Calculated properties

r2SCAN+rVV10 run on amorphous Al2O3 with 7.2 OH per nm², reaction [C8H17S]* + Mo(CO)6 → [C8H17S]Mo(CO)5* + CO at a full inhibitor layer of 1-octanethiol (bound by OctSH + OH* → C8H17S* + H2O; 4.5 per nm²), less one molecule per cell,, 1.11 nm² cell (remark: an unconfirmed saddle; one patch of a glass that a learned potential made; the slab has a lower form) finished: reacting Mo···S separation at the transition state = 3.24 Å, reacting Mo···C separation at the transition state = 2.43 Å